First-principles data

Crystal; Symmetry; System; Method; Remark; Result
amorphous Ga-Zn-O with Ga:Zn = 1:1; -; "O atom (neighbours Ga at 1.82 Å (which has 4 O), Zn at 2.01 Å (3 O), Zn at 2.07 Å (4 O), Ga at 2.10 Å (5 O); 2.61 Å from the defect) at an O vacancy with one H 2.2 Å away (charge -1; as H on metal; the missing O was bonded to 1 Ga and 3 Zn; the metals nearest to the vacant site are Zn at 1.5 Å, Zn at 1.9 Å, Zn at 2.1 Å, Ga at 2.3 Å and Ga at 3.4 Å)"; r2SCAN ΔSCF; "not checked against measurements; a learned potential made the glass; the structure isn't a minimum in HSE06; metals trap two of the electrons; without the cell's charged background, about 0.2 eV higher per unit of positive charge"; core-level O 1s binding-energy shift (relative to its element's mean in the defect-free film) -0.56 eV
aluminum antimonide (AlSb); F4̄3m; substitutional Be on the Al site at the Sb-core 30° Shockley partial, Burgers vector 1/6⟨112⟩, line along ⟨110⟩, glide plane (111), core structure: glide set, with its core atoms paired along the line, one defect per 17.5 Å of line; HSE06 on r2SCAN geometries; not checked against measurements; "most stable charge state (at the core, Fermi level at mid-gap) -1 e; most stable charge state (in the bulk, Fermi level at mid-gap) -1 e"
a-In–Ga–Zn–O with cation ratio In:Ga:Zn = 5:1:6; -; O atom (neighbours Ga at 1.81 Å (which has 4 O), Zn at 1.89 Å (4 O), Zn at 1.94 Å (4 O)), melt-quench model no. 6, without defects, 1 eV smearing, energy calibration from the experimental ZnO peak position; LAK with a full core hole on r2SCAN geometries; "such values missed their lab check; a learned potential made the glass"; "onset of the O K-edge absorption (where the cross-section reaches 0.25 Mb) 531.98 eV; centroid of the O K-edge absorption (over 528 to 548 eV) 538.75 eV; peak energy of the O K-edge absorption (1st of 4 peaks) 535.6 eV; peak energy of the O K-edge absorption (2nd of 4 peaks) 537.9 eV; peak energy of the O K-edge absorption (3rd of 4 peaks) 543.1 eV; peak energy of the O K-edge absorption (4th of 4 peaks) 546.3 eV"
α-Al2O3; R-3c; N on O's site next to Y on Al's site, in its lowest form at each charge; DFT-HSE06; not checked against measurements; "lowest principal value of the elastic dipole (positive if it expands the crystal) (charge +1, Fermi level at the valence band top) 17.2 eV; middle principal value of the elastic dipole (positive if it expands the crystal) (charge +1, Fermi level at the valence band top) 25.3 eV; highest principal value of the elastic dipole (positive if it expands the crystal) (charge +1, Fermi level at the valence band top) 32.3 eV"
bare m-HfO₂(1̄11); -; gain peak (mostly the C-H stretch of CH3 bonded to N) in the infrared difference spectrum (after less before, reacting groups only, field normal to the surface, 20 cm-1 line width) of the step SiMe2(NMe2)2 → SiMe2(NMe2)* + NMe2*, in-plane cell area of 1.3 nm²; r2SCAN+rVV10; "such values missed their lab check in r2SCAN+rVV10; the product may have lower forms"; harmonic wavenumber 3078 cm-1
hexagonal gallium nitride; -; substitutional Sc on the Ga site neighboring substitutional Si on the Ga site, charge +1, C1 symmetry, local vibrational mode: the 3rd highest of 7, mainly a stretch of N-Si; RPBE at r2SCAN's lattice; may lie within the host's longitudinal optical band; harmonic wavenumber 769 cm-1
monolayer-H-terminated 4H-SiC(0001̄), one H per surface C atom, after adsorbing 6.1 O per nm²; -; surface area of 0.98 nm² per cell; r2SCAN+rVV10; "a rebuilt layer, which a real surface needn't reach; from a provisional projection; on the hexagonally stacked one of this polytype's two terraces; this coverage is unstable against its neighbours, or a lower structure was missed"; "mean ICOHP of the intact back bonds to C before the modification (surface Si bonded to 1 O of the added atoms) -7.16 eV; mean ICOHP of the intact back bonds to C after the modification (surface Si bonded to 1 O of the added atoms) -7.45 eV"
clean β-Si₃N₄(101̄0) surface; -; "C atom (in a molecule with no bond to the surface; bonded to 3 H and Ga; C-Ga 1.92 Å) of intact adsorbed GaMe3, θ = 0.76 nm⁻²"; r2SCAN ΔSCF on r2SCAN+rVV10 geometries; "its lab check passed, but had no case like this; partly dissociated, with a bond stretched by over 18%; at best metastable, as a reacted form is lower; less sure, as electrons probably drifted into a level that the hole pulls down; a charge-transfer final state, so the main line may lie higher"; core-level C 1s binding energy (from the vacuum level of the adsorbate-free surface, calibrated to one measured line) 291.72 eV